Computed values

According to rev-vdW-DF2, the band of the Ga-O stretch of OH bonded to two Ga (the higher in wavenumber of 2 such; one mode per cell) at the reacting site after the step O-GaMe2* + H2O → O-GaMe(OH)* + CH4 (earlier: GaMe3 binds at O-H and loses Me as CH4) on amorphous InGaZnO4 with 6.9 OH per nm² (1.2 nm² cell) (remark: such values missed their lab check in r2SCAN+rVV10; one small patch, and a learned potential made the glass; the product may have lower forms) has a ν̃_harm of 478 1/cm. At the PBEsol at r²SCAN's lattice level, a complex of a C substitutional on O and a Sc substitutional on Hf in o-HfO₂ (space group #29) (charge +3, at a 3-fold site of O, C1 symmetry, local vibrational mode: the 3rd highest of 3) (remark: its lab check passed, but had no case like this; may lie within the host's longitudinal optical band) shows a ν_harm of 799 1/cm. According to r²SCAN+rVV10, the band of the C-H stretch of CH2 bonded to C and N (the lower in wavenumber of 2 such; one mode per cell) at the reacting site after the step Hf(NEtMe)4 → Hf(NEtMe)3* + NEtMe* on unpassivated Ge(100) reconstructed into asymmetric dimers with p(2×2) periodicity (1.3 nm² cell) (remark: the product may have lower forms) has a ν̃_harm of 2915 1/cm, a Morse-corrected vibrational frequency of 2782 1/cm and a harmonic wavenumber ν̃ of the deuterated analogue (D instead of H) of 2128 1/cm. At the r²SCAN+rVV10 level, the band of the O-C stretch of CH3 bonded to O (the 2nd highest in wavenumber of 3 such; one mode per cell) at the reacting site before the step O-H* + O-Hf(OMe)3* → (O)2Hf(OMe)2* + MeOH (earlier: Hf(OMe)4 monomer binds at O-H and loses OMe as MeOH) on a-SiO₂ (4.1 OH/nm²) (1.5 nm² cell) (remark: such values missed their lab check in r2SCAN+rVV10; one small patch, and a learned potential made the glass) shows a ν̃_harm of 1141 1/cm and a harmonic wavenumber ν̃ of the deuterated analogue (D instead of H) of 1145 1/cm. According to DFT (r2SCAN), a complex of a B substitutional on Ga and an interstitial Be atom in wurtzite GaN (space group #186) (charge +2, Cs symmetry, local vibrational mode: the 8th highest of 13, mostly of atoms other than the defect's B and Be, in a phonon gap) (remark: its lab check passed, but had no case like this) has a ν_harm of 469 1/cm. At the PBEsol at r²SCAN's lattice level, a complex of a vacancy on the La sublattice and an interstitial H atom in rhombohedral perovskite AlLaO₃ (charge -2, C2 symmetry, local vibrational mode: the 2nd highest of 2, a bend or wag of H across its bond to O) shows a ν_harm of 919 1/cm. At the DFT (PBEsol) level, the band of the antisymmetric N-H stretch of weakly hydrogen-bonded NH2 bonded to Hf and Si (one mode per cell) at the reacting site before the step N-Hf(NH2)(NMe2)2* + NH3 → N-Hf(NH2)2(NMe2)* + HNMe2 (earlier: Hf(NMe2)4 binds at N-H and loses NMe2 as HNMe2, then NH3 replaces the grafted group's NMe2 with NH2, releasing HNMe2) on (0001) surface of β-Si₃N₄ bearing 6.0 NH₂ and 6.0 NH per square nanometer (1.5 nm² cell) (remark: such values missed their lab check in r2SCAN+rVV10) shows a ν̃_harm of 3446 1/cm. According to DFT (r2SCAN), a complex of an Al substitutional on Sc and an interstitial H atom in bixbyite O₃Sc₂ (charge +1, C1 symmetry, local vibrational mode: the 3rd highest of 3, a bend or wag of H across its bond to O) has a ν_harm of 872 1/cm and an ω_harm (¹⁶O→¹⁸O, one O at 0.99 Å from defect H) of 871 1/cm. At the r²SCAN+rVV10 level, the band of the bend of SiH bonded to two Ge and Si (the higher in wavenumber of 2 such; one mode per cell) at the reacting site before the step Cl* + H* → HCl(g) (at neighbouring atoms of two dimers in one row (Si-Cl and Si-H)) on otherwise clean Si0.25Ge0.75(001)-2×1 (2.5 nm² cell) shows a ν̃_harm of 613 1/cm and a harmonic wavenumber ν̃ of the deuterated analogue (D instead of H) of 452 1/cm. According to DFT (PBEsol), the band of the Si-H stretch of SiH bonded to three Si (5 modes per cell) at the reacting site before the step Si-H* + Hf(MeCp)2Me(OMe) → Si-Hf(MeCp)2(OMe)* + CH4 on H–Si(100)(2×1) with one Si–H bond per dimer atom (1.2 nm² cell) has a harmonic freq. (intensity-weighted avg.) of 2097 1/cm. According to r²SCAN+rVV10, the band of the in-plane vibration of H bonded to three Mo (the lower in wavenumber of 2 such; one mode per cell) at the reacting site before the step C5H5* + H* → CpH (earlier: CpH dissociates at a bond to H) on bare (110)-oriented Mo (1.1 nm² cell) (remark: such values missed their lab check in r2SCAN+rVV10) has a ν̃_harm of 763 1/cm and a harmonic wavenumber ν̃ of the deuterated analogue (D instead of H) of 540 1/cm. At the DFT (PBEsol) level, the band of the torsion of CH3 bonded to Al (one mode per cell) at the reacting site after the step O-SiMe3* + Al2Me6 → O-Al2Me5* + SiMe4 (earlier: SiMe3(NMe2) binds at O-H and loses NMe2 as HNMe2) on hydroxylated α-Al2O3(0001), with 15.3 bridging OH per nm² (1.4 nm² cell) (remark: such values missed their lab check in r2SCAN+rVV10; the product may have lower forms; less sure, as it couples to atoms that were held) shows a ν̃_harm of 307 1/cm. According to DFT (r2SCAN), Ge on C's site next to interstitial C in C (space group Fd-3m) (charge -2, Cs symmetry, local vibrational mode: the 2nd highest of 5 found about its light atoms) (remark: the defect has a further local mode, which wasn't calculated) has a ν_harm of 1645 1/cm and a harmonic LVM frequency (defect carbon as ¹³C instead of ¹²C) of 1608 1/cm. According to HSE06 at r²SCAN's lattice, a complex of a Ge substitutional on Al and a N self-interstitial in wurtzite AlN (charge -2, Cs symmetry, local vibrational mode: the 2nd highest of 2) (remark: may lie within the host's longitudinal optical band) has a ν_harm of 954 1/cm. At the RPBE at r²SCAN's lattice level, C on As's site next to S on As's site in zinc-blende GaAs (space group F-43m) (charge 0, Cs symmetry, local vibrational mode: the 2nd highest of 3) shows a harmonic mode frequency ω (64-site supercell, Brillouin zone sampled at one point) of 574 1/cm. At the RPBE at r²SCAN's lattice level, a complex of a Be substitutional on In and a P antisite on the In site in cubic InP (space group #216) (charge -1, Cs symmetry, local vibrational mode: the 2nd highest of 13 found about its light atoms) (remark: further local modes may be missing; the cell may be too small) shows a harmonic mode frequency ω (64-site supercell, Brillouin zone sampled at one point) of 488 1/cm. According to PBEsol at r²SCAN's lattice, a complex of a P substitutional on Si and a P substitutional on Si in O₄SiZr (space group #141) (charge 0, Cs symmetry, local vibrational mode: the only one) (remark: its lab check passed, but had no case like this; the structure may be metastable in r2SCAN; may lie within the host's longitudinal optical band) has a ν_harm of 1099 1/cm.